When the recoil ejection of Br from the surface of H-passivated Si(111) (one H per top-layer Si) after substitution of Br for H at 7.8 nm⁻² (bromine at the very top of the slab, attached through 1 Br–Si bond, recoiling perpendicularly outward, 0 K, 1.15 nm² cell) is calculated with r²SCAN+rVV10 on r²SCAN geometries (remark: the same calculation in r2SCAN missed its lab check on differences between elements' cohesive energies), the energy to remove a neutral Br atom to infinity without relaxation is 3.62 eV.
We ran r²SCAN on the recoil ejection of F from the surface of initially bare TiN(100), then modified (added F: 1.4 per nm²) (kick along the outward normal to the F atom, which has 1 F-Ti bond to the surface and is outermost, 0.71 nm² cell at 0 K) (remark: not checked against measurements) and found that its energy to remove a neutral F atom to infinity without relaxation is 6.12 eV.
We ran r²SCAN+rVV10 on r²SCAN geometries on the recoil ejection of Si from the surface of Si$_{0.5}$Ge$_{0.5}$(100)-p(2×2) (clean, buckled dimers) (kick 25° from the outward normal at a random open azimuth to the Si atom, which has 3 Si-Ge bonds to the surface and lies 0.88 Å below the highest atom, 1.22 nm² cell at 0 K) (remark: not checked against measurements) and found that its energy to remove a neutral Si atom to infinity without relaxation is 6.10 eV.